First-principles data

Calculations on C14 ScRu2 (r2SCAN-relaxed structure) with HSE06 + Boltzmann transport with a constant mean free path (remark: the same calculation in r2SCAN missed its lab check; so anisotropic that a polycrystal's value can lie far from the mean) yield a Hall carrier concentration n_H at 295 K (from the magnitude of the mean R_H) of 9.52 ×10²² cm⁻³ and a Hall mobility per nm of mean free path at 295 K of 0.595 cm²/Vs.
Calculations on gaseous Cu(CH3O)(acac) (acac: acetylacetonate) with ωB97M-V//ωB97X-D3(BJ) yield a ground-state spin multiplicity (2S+1) of 2.
Calculations on an unsupported (001) nanosheet comprising 6 cationic layers of t-HfO2 (P42/nmc) ((a, b, c) = (3.6, 3.6, 5.2) Å for indexing, 2:1 Cl-for-O exchange on both faces, 1 O replaced per face per 25 Å² cell) with r2SCAN+rVV10 (remark: not checked against measurements; the film left that phase as it relaxed, and what it became depends on the search) yield a ⟨M–O⟩ bond length of 4-coordinated O at the lower-vacuum-level termination of 2.16 Å and a mean net Bader charge of O with 4 nearest-neighbor cations at the face with the lower E_vac of -1.34 e.
With DFT-r2SCAN, we obtain for Cl substituting for Si at the coincidence interface of Si-terminated CoSi2(111) with N-terminated WC-type TaN(0001) (most stable site, one solute atom per 0.86 nm², matched at 7:12 surface cells, rotated by 10.9°, TaN strained by -2.2% and -2.2%) (remark: an idealized interface, with no sites tried inside the TaN; a lower structure may exist; the clean interface may be only metastable) a nearest Co neighbour distance from the Cl solute of 2.20 Å, a nearest Si neighbour distance from the Cl solute of 2.69 Å, a nearest N neighbour distance from the Cl solute of 2.98 Å, an atoms-in-molecules (AIM) charge of the Cl solute atom of -0.59 e and a V_Vor(Cl solute) of 14.5 Å^3.
Calculations on the gas-phase dissociative ionization e⁻ + SiF4(PMe3) → SiF3(PMe3)⁺ + F + 2 e⁻ with B2GP-PLYP-D3(BJ)//ωB97X-D3(BJ) (remark: not checked against measurements) yield a thermochemical reaction threshold ΔE(0 K) of 11.28 eV.
Calculations on interstitial Ru in HfSiO4 (space group I41/amd) with DD-RSH-CAM (remark: a lower state may be missing; less sure for a partly filled d or f shell; the carriers may be the host's own; a charge may not be stable; this method missed its lab check) yield an E(4−/2−) - E_VBM of 7.96 eV and an E_CBM - E(4−/2−) of 0.90 eV.
Calculations on a Zn atom (neighbours O at 1.98, 1.98, 2.02 and 2.05 Å; nearest metal Ga at 2.98 Å; 2.67 Å from the defect) at an O vacancy (charge +2; the missing O was bonded to 1 In, 1 Ga and 1 Zn; nearest metals Ga at 2.3 Å, In at 2.5 Å, Zn at 2.7 Å, Ga at 2.7 Å and Ga at 3.2 Å) in a-InGaZnO4 with HSE06 ΔSCF on r2SCAN geometries (remark: not checked against measurements; a learned potential made the glass; without the cell's charged background, about 0.2 eV higher per unit of positive charge) yield a ΔE_B(Zn 2p) with respect to the pristine-film Zn average of 0.65 eV.
With ωB97M(2)//PBE0-D3(BJ), we obtain for the gas-phase reaction InCl(NH2)2 → InCl(NH2) + NH2 (remark: not checked against measurements) a BDE_298 of 301.6 kJ/mol.
Calculations on the gas-phase dissociative electron attachment e⁻ + IrF3 → IrF2⁻ + F with B2GP-PLYP-D3(BJ)//ωB97X-D3(BJ) (remark: not checked against measurements) yield a thermochemical reaction threshold ΔE(0 K) of 0.32 eV.
With r2SCAN+rVV10, we obtain for 5L WS2 (AbA BaB AcA BaB AbA) (stacking order: bottom → top, anions: uppercase) (remark: not checked against measurements) a valence band edge E_v at the zone centre relative to the vacuum above the top surface of -5.299 eV, a layer 1 character of the valence-band maximum (bottom layer = 1) of 4 %, a layer 2 character of the valence-band maximum (bottom layer = 1) of 24 %, a layer 3 character of the valence-band maximum (bottom layer = 1) of 43 %, a layer 4 character of the valence-band maximum (bottom layer = 1) of 24 % and a layer 5 character of the valence-band maximum (bottom layer = 1) of 4 %.
With PBEsol on HSE06 geometries, we obtain for a F-for-O substitution in α-Al2O3 (charge 0, spin 1/2, about C2 symmetry, nucleus: F with 2 Al at 1.78 Å, part of the defect, 2.5 Å from the atom with the most spin) (remark: this charge is never the stable one; in a test radical the isotropic part was over 25% off the all-electron value) an a_iso(¹⁹F) of 1898 MHz and an axial component b of the fluorine-19 hyperfine interaction (A∥ = a_iso + 2b) of 108 MHz.
With harmonic transition-state theory on r2SCAN+rVV10//rev-vdW-DF2, we obtain for the reaction Cu(cod)* → Cu(cyclo[CCH2CH2CHCHCH2CH2CH])* + H* on Al-terminated θ-CuAl2(001) (cod: 1,5-cyclooctadiene) (remark: the same calculation in rev-vdW-DF2 missed its lab check on barriers; the surface itself rearranges) a 300 °C reverse rate constant per site at unit coverages, log10(k/s⁻¹) of 7.1.
Calculations on an isolated Ir adatom at an Sn-alloyed A-type step edge on Ir(111) (Sn in alternate edge sites) with r2SCAN+rVV10 (remark: the adatom is metastable, as it's lower once it enters or rearranges the surface; the added element's arrangement is assumed) yield a ΔE(terrace → step foot) of -1.495 eV.
Calculations on La3Nb2N6 (space group I4/mmm, tetragonal) (r2SCAN-relaxed structure) with DFT-HSE06 yield a ρ₀λ product along a (constant mean free path approximation) of 25.6 ×10⁻¹⁶ Ω m², a ρ₀λ product along c (constant mean free path approximation) of 2200 ×10⁻¹⁶ Ω m² and a ρλ product (constant mean free path, from the direction-averaged conductivity) of 38.2 ×10⁻¹⁶ Ω m².
Calculations on the reaction Sc(CO)2* + 3 F* → Sc vacancy + ScF3(CO)2(g) at a top Sc atom (originally bonded to 5 F) on 5-fold site on the ScF3(100) surface (in-plane supercell area: 1.62 nm2) with RPBE//r2SCAN+rVV10 (remark: not checked against measurements; a state may be metastable; the vacancy's form may be peculiar to r2SCAN+rVV10) yield a desorption energy (E_des) of the etch product of 2.76 eV.
Calculations on the elementary step Si3H8* → SiH3SiH2SiH2* + H* on the Si-terminated (210) surface of TiSi (cell with b < c < a) with harmonic transition-state theory on optB88-vdW//rev-vdW-DF2 (remark: the same calculation in rev-vdW-DF2 missed its lab check on barriers; an adsorbate has partly split; it probably has a faster way to split) yield a log10 of the rate constant of the forward reaction in s⁻¹ at 200 °C of 10.4, a log10 of the rate constant of the forward reaction in s⁻¹ at 300 °C of 10.7, a log10 of the rate constant of the forward reaction in s⁻¹ at 400 °C of 11.0 and a 300 °C reverse rate constant per site at unit coverages, log10(k/s⁻¹) of 9.0.